## gaseous ZnMe(CF3), name: methyl(trifluoromethyl)zinc
ωB97X-D3(BJ) results
Hirshfeld charge of the zinc atom: 0.54 e
methyl ligand charge (Hirshfeld): -0.20 e
Hirshfeld charge of the trifluoromethyl group: -0.34 e